Computed values

## Bi2S3 in R-3c, (0001) surface, 9.3 Å film
HSE12 results
remark: doubtful: it includes the strain energy of another functional's geometry
surface energy: 0.33 J/m2

## (100)-oriented η-AuSn4 surface in No. 68, 6.6 Å thick film
HSE results
remark: doubtful: the k-mesh, or the interpolation on it, may be too coarse
near-Fermi-level density of states (DOS, window half-width ≈ 0.2 eV): 0.293 states/eV per atom

## CsInVCl6 in P312
LDA results
remark: not the ground state; doubtful: it includes the strain energy of another functional's geometry
E_f: -1.55 eV/atom

## Co2PdNi in P-6m2, (11-20) surface, 3.8 Å film
HISS results
remark: doubtful: the cells may be in different spin or electronic states, so their differences needn't come from the stated change
work function Φ: 4.40 eV

## (100)-oriented UPtGe surface in No. 44, 8.7 Å thick film
GGA-PBEsol results
work function Φ: 3.97 eV

## cadmium(II) telluride (CdTe) in No. 61, (010) slab, 18.4 Å thick film
r²SCAN results
valence band maximum below the vacuum level: 5.59 eV
lab value: CdTe (F-43m): ionisation energy = 5.7 eV

## (001)-oriented Ra2GeO4 surface in No. 139, 6.7 Å thick film
HSE12s results
calculated direct band gap: 3.071 eV

## Pd5AuSb in No. 123
SevenNet-l3i5 (machine-learned potential) results
atomic volume: 17.7 A^3/atom

## FeIr5In4 in P4/mmm
PBEsol+DMFT results
highest long-lived on-site d-electron moment in the paramagnetic (PM) phase: 2.639 μ_B
instantaneous d-shell moment (maximum over sites): 2.832 μ_B

## Mn2Fe10Pt2CoNi in No. 44
r²SCAN results
near-Fermi-level density of states (DOS, window half-width ≈ 0.4 eV): 0.540 states/eV per atom
spin polarisation in the vicinity of the Fermi level: -48.72 %
largest single-site spin moment (m_max): 3.611 μ_B
enthalpy of mixing ΔH_mix from the Amm2 end members MnFe5PtCo and MnFe5PtNi: -2.579 meV atom⁻¹

## (110)-oriented Sr4CaO5 surface in No. 87, 5.6 Å thick film
vdW-DF results
remark: doubtful: it includes the strain energy of another functional's geometry
surface energy: 1.13 J/m2

## MnN in I4/m, (110) surface, 10.5 Å film
HSE12 results
remark: doubtful: it includes the strain energy of another functional's geometry
surface energy: 0.96 J/m2

## cobalt sesquiselenide (Co2Se3) in No. 167, (0001) slab, 5.2 Å thick film
r²SCAN results
near-Fermi-level density of states (DOS, window half-width ≈ 0.4 eV): 0.553 states/eV per atom
spin polarisation in the vicinity of the Fermi level: -8.09 %
largest single-site spin moment (m_max): 2.192 μ_B

## Ti2Zn5Si in No. 55
rev-vdW-DF2 results
near-Fermi-level density of states (DOS, window half-width ≈ 0.4 eV): 0.385 states/eV per atom

## gadolinium disilicate (Gd2Si2O7) in No. 12, neutral Gd vacancy defect, periodic cell with 33 atoms
DD-PBE0 results
remark: doubtful
calculated widest DOS gap near the Fermi level E_F: 5.527 eV
calculated HOMO-LUMO energy gap ΔE_HL: 0.897 eV
total magnetization of the cell: 32 μ_B
largest single-site spin moment (m_max): 6.919 μ_B

## Mg2NiIn8 in No. 123, neutral Mg vacancy defect, periodic cell with 33 atoms
LDA results
near-Fermi-level density of states (DOS, window half-width ≈ 0.4 eV): 0.418 states/eV per atom